DFT results

Crystal, Symmetry, System, Functional, Remark, Result
individual Si atom on the (100) surface of Mo, -, -, transition-state theory on PBEsol, "the same calculation in r2SCAN+rVV10 missed its lab check on barriers; the prefactor is assumed, and may be tenfold off", "atomic exchange rate per path, adatom with surface atom, at 25 °C 7.9e-20 s⁻¹; atomic exchange rate per path, adatom with surface atom, at 100 °C 2.1e-13 s⁻¹; atomic exchange rate per path, adatom with surface atom, at 250 °C 4.6e-06 s⁻¹; atomic exchange rate per path, adatom with surface atom, at 400 °C 0.053 s⁻¹"
bare (10-10) surface of GaN, -, "band of the antisymmetric Si-C stretch of CH3 bonded to Si (mixed with the rock of CH3 bonded to Si; the higher in wavenumber of 2 such; 2 modes per cell) at the reacting site after the step SiMe3(NMe2) → SiMe3* + NMe2*, 1.0 nm² supercell", rev-vdW-DF2, the product may have lower forms, ⟨d⟩ of the stretching bonds 1.879 Å
amorphous gallium zinc oxide with an atomic Ga:Zn ratio of 1:5, -, "Zn atom (with a share of the trapped electrons; neighbours O at 2.03, 2.05 and 2.05 Å; nearest metal Zn at 2.54 Å; 1.27 Å from the defect) at an O vacancy (charge 0; the missing O was bonded to 4 Zn; nearest metals Zn at 1.3 Å, Zn at 1.7 Å, Zn at 1.8 Å, Zn at 2.9 Å and Zn at 3.5 Å)", r²SCAN, not checked against measurements; a learned potential made the glass; with the core hole its sign may differ, initial-state ΔBE(Zn 1s) vs. the Zn mean in the defect-free film 0.48 eV; initial-state Zn 1s core-level binding energy shift relative to the same atom in the defect-free structure 0.34 eV
"monoclinic HfO2 (P21/c) alloyed with Sr and Ta at 6.25% and 12.5% of the metal sites, respectively", -, "stress-free, Hf26Ta4Sr2O64 SQS supercell, one configuration", r²SCAN, not checked against measurements, "min(apc, bpc, cpc) 5.138 Å; intermediate edge length of the pseudocubic cell 5.198 Å; longest pseudocubic lattice constant 5.302 Å"
"clean Si(111) 2×2, adatom/rest-atom reconstructed", -, "surface Si atom (bonded to 3 Si, and to Si of the adsorbate; 1.1 Å below the adsorbate-free surface's top heavy atom) beside reacted SiH2Cl2 (split into ClH2Si (on Si) and Cl (on Si)), surface concentration Γ = 0.65 nm⁻²", r2SCAN on r2SCAN+rVV10 geometries, the real surface's full reconstruction is left out; other products may be lower, "Bader effective charge of silicon in the ground state 0.18 e; net Bader charge of the core-ionized silicon atom, core-hole charge included -1.59 e"
CH3 adsorbed on Si-terminated IrSi(011) (axes b < a < c) precovered with 8.9 Cl per nm², -, 1.57 nm² cell, optB88-vdW//rev-vdW-DF2, the same calculation in rev-vdW-DF2 missed its lab check on clean surfaces, adsorption energy E_ads (negative = bound) -1.92 eV; change in adsorption energy relative to the clean surface (positive = weaker binding) 0.74 eV
reaction Ni(dmap)2(g) + Si2H6(g) → Ni(s) + 2 SiH3OCH(CH2N(CH3)2)(CH3)(g), -, dmap: 1-dimethylamino-2-propoxide, optB88-vdW//rev-vdW-DF2, "this method missed its lab check, putting depositions too far uphill", "reaction energy from total electronic energies -2.22 eV; Gibbs reaction energy at 200 °C, all gases at 1 bar each -2.38 eV; Gibbs reaction energy at 300 °C, all gases at 1 bar each -2.42 eV; Gibbs reaction energy at 400 °C, all gases at 1 bar each -2.46 eV"
α-Al2O3, R-3c, "point defect As_O, μ_tot(q = +2) = 1 μB, μ_tot(q = +1) = 0 μB", r²SCAN, one charge is never the lowest (negative U); such values missed their lab check, emission FWHM at 0 K for electron capture in charge state +2 0.69 eV; luminescence band width at 0 K for capture of a hole by the defect with charge +1 0.63 eV
layered hexagonal (held flat) ZnO with Li on 4.17% of the cation sites and Al on 4.17% of the cation sites, -, "stress-free, one quasi-random Zn44Li2Al2O48 cell", LDA, not checked against measurements, "energy difference from the wurtzite phase, E − E_wurtzite 108.2 meV per formula unit"
OSG (SiCOH) with a Si-CH2-Si to Si-O-Si ratio of 1:3 (Si32C16O48H32 cell), -, "reaction Si-C + CH3OH → Si-OCH3 + H-C of one molecule with one Si-C bond, at one 1.84 Å bond picked for a low product, with the attacked Si bonded to 3 O and 1 C, and the leaving C to 2 H and 2 Si at angles of 106°, 111° and 117° to the bond, before the molecule comes", r2SCAN+rVV10, the glass is a bond-switching model, net Bader charge of the silicon atom under attack 3.15 e; q_Bader(leaving C) -1.39 e
tetragonal Ru2Al3, I4/mmm, "beryllium diffusing by the vacancy mechanism, on the Al sublattice, in a pair with one Al vacancy", r²SCAN, this method missed its lab check, diffusion activation energy at constant vacancy concentration 0.95 eV
"splitting of H2* into 2 H* on NiAl(110) terminated by both Al and Ni, with I precoverage of 7.5 per nm²", -, 0.94 nm² surface supercell, RPBE//rev-vdW-DF2, not checked against measurements, energy of reaction with all species adsorbed separately 0.37 eV
a-InGaZnO (In:Ga:Zn = 2:1:2), -, "O atom (of a hydroxyl; neighbours Zn at 2.07 Å (which has 4 O), In at 2.13 Å (6 O), In at 2.19 Å (5 O); H at 0.998 Å; 1.0 Å from the defect) at interstitial H (charge +1; as a hydroxyl; nearest metals Zn at 2.4 Å, Zn at 2.4 Å, In at 2.5 Å, In at 2.6 Å and Ga at 2.7 Å)", r2SCAN ΔSCF, "a learned potential made the glass; without the cell's charged background, about 0.2 eV higher per unit of positive charge", XPS chemical shift ΔEb of the O 1s level relative to its mean in the defect-free film 1.64 eV
gas-phase protolysis MoH2(EtCp)2 + CH3OH → MoH(CH3O)(EtCp)2 + H2, -, -, transition-state theory with Eckart tunneling on ωB97M-V//ωB97X-D3(BJ), this method missed its lab check on rates, base-10 logarithm of the limiting high-pressure rate constant k∞ in cm³ molecule⁻¹ s⁻¹ at 100 °C -46.2; base-10 logarithm of the limiting high-pressure rate constant k∞ in cm³ molecule⁻¹ s⁻¹ at 200 °C -39.6; base-10 logarithm of the limiting high-pressure rate constant k∞ in cm³ molecule⁻¹ s⁻¹ at 300 °C -35.2; base-10 logarithm of the limiting high-pressure rate constant k∞ in cm³ molecule⁻¹ s⁻¹ at 400 °C -32.1
"slab model of the orthorhombic Pca21 Hf0.5Zr0.5O2 (111) surface (free-standing, 10 cation layers)", -, "c-axis polarization, alternating hafnium and zirconium planes, uptake of 4 H2O per face, negative face gaining 1 H⁺ from the positive face, both per 45 Å² cell", r2SCAN+rVV10, not checked against measurements, "d_1,2 (cation layers numbered from the P+ surface) 2.933 Å; d_2,3 (cation layers numbered from the P+ surface) 2.940 Å; d_3,4 (cation layers numbered from the P+ surface) 2.947 Å; d_4,5 (cation layers numbered from the P+ surface) 2.948 Å; d_5,6 (cation layers numbered from the P+ surface) 2.948 Å; d_6,7 (cation layers numbered from the P+ surface) 2.949 Å"
cubic Ni3Si, Pm-3m, "cobalt diffusing by the vacancy mechanism, on the Ni sublattice, in a pair with one Ni vacancy", optB86b-vdW on r2SCAN geometries, -, magnetic moment of Co in the lowest-energy state 0 Bohr magnetons